Simulation summary

r2SCAN shifted to the HSE06 gap predicts that rhombohedral EuOF has a refractive index extrapolated to infinite wavelength of 1.84, an optical dielectric constant of 3.39, a n(589 nm) of 1.88, a Δn(λ → ∞) of 0.014, a birefringence value (Δn) at λ = 589 nm of 0.020 and an Abbe's number of 22.

r2SCAN shifted to the HSE06 gap gives O8 Rb1 Ru1 S2 [C2/m] a refractive index extrapolated to infinite wavelength of 1.74, an optical dielectric constant of 3.02, a n(589 nm) of 1.78, a Δn(λ → ∞) of 0.119, a birefringence value (Δn) at λ = 589 nm of 0.169 and an E_onset (direct absorption, α = 1/μm) of 2.81 eV.

r2SCAN shifted to the HSE06 gap predicts that Na₂CdUS₄ (sodium cadmium uranium sulfide) [P2/m] has a refractive index extrapolated to infinite wavelength of 2.21, an optical dielectric constant of 4.90, a n(589 nm) of 2.31, a Δn(λ → ∞) of 0.195, a birefringence value (Δn) at λ = 589 nm of 0.272 and an E_onset (direct absorption, α = 1/μm) of 2.94 eV.

r2SCAN+U shifted to the HSE06 gap predicts that Mn₁₅CrO₃₂ (manganese chromium oxide) [C2/m] has a refractive index extrapolated to infinite wavelength of 2.40, an optical dielectric constant of 5.78, a n(589 nm) of 2.55, a Δn(λ → ∞) of 0.014, a birefringence value (Δn) at λ = 589 nm of 0.022 and an E_onset (direct absorption, α = 1/μm) of 2.68 eV.

r2SCAN+rVV10 shifted to the HSE06 gap predicts that Ag2 Si1 Te3 [Cc] has a refractive index extrapolated to infinite wavelength of 3.18, an optical dielectric constant of 10.1, a n(589 nm) of 3.44, a Δn(λ → ∞) of 0.163, a birefringence value (Δn) at λ = 589 nm of 0.262 and an E_onset (direct absorption, α = 1/μm) of 1.23 eV.

r2SCAN shifted to the HSE06 gap gives K₃TiF₈ (potassium titanium fluoride) [Cmcm] a refractive index extrapolated to infinite wavelength of 1.45, an optical dielectric constant of 2.11, a n(589 nm) of 1.47, a Δn(λ → ∞) of 0.108, a birefringence value (Δn) at λ = 589 nm of 0.123 and an Abbe's number of 44.

r2SCAN+rVV10 shifted to the HSE06 gap gives Sr₂BiF (strontium bismuth fluoride) [Cmce] a refractive index extrapolated to infinite wavelength of 2.88, an optical dielectric constant of 8.29, a n(589 nm) of 3.73, a Δn(λ → ∞) of 0.327, a birefringence value (Δn) at λ = 589 nm of 0.653 and an E_onset (direct absorption, α = 1/μm) of 1.32 eV.

r2SCAN+rVV10 shifted to the HSE06 gap gives Br2 S2 Sn3 [C2/m] a refractive index extrapolated to infinite wavelength of 2.93, an optical dielectric constant of 8.58, a n(589 nm) of 3.55, a Δn(λ → ∞) of 0.186, a birefringence value (Δn) at λ = 589 nm of 0.529 and an E_onset (direct absorption, α = 1/μm) of 1.82 eV.

r2SCAN shifted to the HSE06 gap gives GdAg₂InO₄ (gadolinium silver indium oxide) [P-3m1] a refractive index extrapolated to infinite wavelength of 2.15, an optical dielectric constant of 4.61, a n(589 nm) of 2.24, a Δn(λ → ∞) of 0.077, a birefringence value (Δn) at λ = 589 nm of 0.100 and an E_onset (direct absorption, α = 1/μm) of 3.24 eV.

r2SCAN+U shifted to the HSE06 gap gives Mg30CoCrO32 [P4/mmm] a refractive index extrapolated to infinite wavelength of 1.76, an optical dielectric constant of 3.10, a n(589 nm) of 1.80, a Δn(λ → ∞) of 0.062, a birefringence value (Δn) at λ = 589 nm of 0.117 and an E_onset (direct absorption, α = 1/μm) of 2.89 eV.

r2SCAN+U+rVV10 shifted to the HSE06 gap predicts that NaFeCl₅ (sodium iron chloride) [C2/c] has a refractive index extrapolated to infinite wavelength of 2.61, an optical dielectric constant of 6.79, a n(589 nm) of 1.85, a Δn(λ → ∞) of 0.768, a birefringence value (Δn) at λ = 589 nm of 0.687 and an E_onset (direct absorption, α = 1/μm) of 1.16 eV.

r2SCAN shifted to the HSE06 gap predicts that BaAgZnF₆ (barium silver zinc fluoride) [C2] has a refractive index extrapolated to infinite wavelength of 1.54, an optical dielectric constant of 2.38, a n(589 nm) of 1.57, a Δn(λ → ∞) of 0.124, a birefringence value (Δn) at λ = 589 nm of 0.151 and an Abbe's number of 22.

r2SCAN+U shifted to the HSE06 gap predicts that Ca1 Fe1 O6 Po1 [P-31c] has a refractive index extrapolated to infinite wavelength of 2.26, an optical dielectric constant of 5.09, a n(589 nm) of 2.61, a Δn(λ → ∞) of 0.405, a birefringence value (Δn) at λ = 589 nm of 0.709 and an E_onset (direct absorption, α = 1/μm) of 2.00 eV.

r2SCAN shifted to the HSE06 gap gives Cu1 Li2 S4 Si1 [Pmn2₁] a refractive index extrapolated to infinite wavelength of 2.58, an optical dielectric constant of 6.65, a n(589 nm) of 1.56, a Δn(λ → ∞) of 0.466, a birefringence value (Δn) at λ = 589 nm of 0.498 and an E_onset (direct absorption, α = 1/μm) of 1.27 eV.

r2SCAN shifted to the HSE06 gap predicts that AgPdGaO4 [Imma] has a refractive index extrapolated to infinite wavelength of 2.86, an optical dielectric constant of 8.21, a n(589 nm) of 3.71, a Δn(λ → ∞) of 0.120, a birefringence value (Δn) at λ = 589 nm of 0.473 and an E_onset (direct absorption, α = 1/μm) of 1.76 eV.

r2SCAN shifted to the HSE06 gap gives Cu3 O16 P4 Sn1 [Pm] a refractive index extrapolated to infinite wavelength of 2.30, an optical dielectric constant of 5.28, a n(589 nm) of 2.23, a Δn(λ → ∞) of 0.756, a birefringence value (Δn) at λ = 589 nm of 1.219 and an E_onset (direct absorption, α = 1/μm) of 1.55 eV.

r2SCAN+rVV10 shifted to the HSE06 gap gives I1 Mg1 Na1 Te1 [P3m1] a refractive index extrapolated to infinite wavelength of 2.09, an optical dielectric constant of 4.39, a n(589 nm) of 2.20, a Δn(λ → ∞) of 0.037, a birefringence value (Δn) at λ = 589 nm of 0.058 and an Abbe's number of 14.

r2SCAN+rVV10 shifted to the HSE06 gap gives SrCaS2 [P4/nmm] a refractive index extrapolated to infinite wavelength of 2.11, an optical dielectric constant of 4.44, a n(589 nm) of 2.19, a Δn(λ → ∞) of 0.004, a birefringence value (Δn) at λ = 589 nm of 0.005 and an Abbe's number of 19.

r2SCAN shifted to the HSE06 gap + SOC gives TlInI2 [Amm2] a refractive index extrapolated to infinite wavelength of 2.80, an optical dielectric constant of 7.84, a n(589 nm) of 3.39, a Δn(λ → ∞) of 0.143, a birefringence value (Δn) at λ = 589 nm of 0.334 and an E_onset (direct absorption, α = 1/μm) of 1.84 eV.

r2SCAN+U shifted to the HSE06 gap predicts that Sr₃MnO₅ (strontium manganese oxide) [I4/mcm] has a refractive index extrapolated to infinite wavelength of 1.98, an optical dielectric constant of 3.93, a n(589 nm) of 2.07, a Δn(λ → ∞) of 0.098, a birefringence value (Δn) at λ = 589 nm of 0.113 and an Abbe's number of 10.

r2SCAN+rVV10 shifted to the HSE06 gap predicts that C₃H₁₆N₂O₈P₂ [C2/c] has a refractive index extrapolated to infinite wavelength of 1.56, an optical dielectric constant of 2.45, a n(589 nm) of 1.57, a Δn(λ → ∞) of 0.021, a birefringence value (Δn) at λ = 589 nm of 0.022 and an Abbe's number of 87.

r2SCAN+U shifted to the HSE06 gap predicts that Ca1 Fe1 O14 P4 V1 [P1] has a refractive index extrapolated to infinite wavelength of 1.70, an optical dielectric constant of 2.88, a n(589 nm) of 1.73, a Δn(λ → ∞) of 0.045, a birefringence value (Δn) at λ = 589 nm of 0.050 and an E_onset (direct absorption, α = 1/μm) of 2.65 eV.

r2SCAN shifted to the HSE06 gap predicts that RbLaCr₂O₈ (rubidium lanthanum chromium oxide) [P4/nnc] has a refractive index extrapolated to infinite wavelength of 2.05, an optical dielectric constant of 4.21, a n(589 nm) of 2.14, a Δn(λ → ∞) of 0.000, a birefringence value (Δn) at λ = 589 nm of 0.003 and an Abbe's number of 17.

r2SCAN shifted to the HSE06 gap predicts that Br1 F2 Rb1 [P6₃/mmc] has a refractive index extrapolated to infinite wavelength of 1.51, an optical dielectric constant of 2.28, a n(589 nm) of 1.53, a Δn(λ → ∞) of 0.307, a birefringence value (Δn) at λ = 589 nm of 0.331 and an Abbe's number of 41.

r2SCAN shifted to the HSE06 gap predicts that CrCmS3 [Pnma] has a refractive index extrapolated to infinite wavelength of 3.16, an optical dielectric constant of 9.98, a n(589 nm) of 3.85, a Δn(λ → ∞) of 0.168, a birefringence value (Δn) at λ = 589 nm of 0.285 and an E_onset (direct absorption, α = 1/μm) of 1.73 eV.

In experiments on BaBeF4 (phase not stated), the refractive index is 1.447 (at 589 nm, least principal value). r2SCAN shifted to the HSE06 gap gives barite-type BaBeF₄ a refractive index extrapolated to infinite wavelength of 1.47, an optical dielectric constant of 2.17, a n(589 nm) of 1.48, a Δn(λ → ∞) of 0.010, a birefringence value (Δn) at λ = 589 nm of 0.010 and an Abbe's number of 110.

r2SCAN shifted to the HSE06 gap + SOC predicts that YBiSe3 [R3m] has a refractive index extrapolated to infinite wavelength of 3.43, an optical dielectric constant of 11.8, a n(589 nm) of 3.75, a Δn(λ → ∞) of 0.318, a birefringence value (Δn) at λ = 589 nm of 0.044 and an E_onset (direct absorption, α = 1/μm) of 0.79 eV.

r2SCAN shifted to the HSE06 gap predicts that Na₄InRh₃O₈ (sodium indium rhodium oxide) [R-3m] has a refractive index extrapolated to infinite wavelength of 2.17, an optical dielectric constant of 4.72, a n(589 nm) of 2.26, a Δn(λ → ∞) of 0.252, a birefringence value (Δn) at λ = 589 nm of 0.294 and an Abbe's number of 17.

r2SCAN+rVV10 shifted to the HSE06 gap predicts that Cl4 I1 Tl5 [C2/m] has a refractive index extrapolated to infinite wavelength of 2.19, an optical dielectric constant of 4.81, a n(589 nm) of 2.32, a Δn(λ → ∞) of 0.006, a birefringence value (Δn) at λ = 589 nm of 0.007 and an Abbe's number of 12.

r2SCAN shifted to the HSE06 gap gives TlCaBiO4 [Imma] a refractive index extrapolated to infinite wavelength of 2.20, an optical dielectric constant of 4.86, a n(589 nm) of 2.33, a Δn(λ → ∞) of 0.020, a birefringence value (Δn) at λ = 589 nm of 0.050 and an E_onset (direct absorption, α = 1/μm) of 2.70 eV.

r2SCAN+rVV10 shifted to the HSE06 gap predicts that FrH₂ (francium hydride) [C2/m] has a refractive index extrapolated to infinite wavelength of 1.72, an optical dielectric constant of 2.97, a n(589 nm) of 1.79, a Δn(λ → ∞) of 0.046, a birefringence value (Δn) at λ = 589 nm of 0.056 and an Abbe's number of 13.

r2SCAN shifted to the HSE06 gap gives CdZnIn₄O₈ (cadmium zinc indium oxide) [R3m] a refractive index extrapolated to infinite wavelength of 2.01, an optical dielectric constant of 4.04, a n(589 nm) of 2.11, a Δn(λ → ∞) of 0.026, a birefringence value (Δn) at λ = 589 nm of 0.030 and an E_onset (direct absorption, α = 1/μm) of 2.46 eV.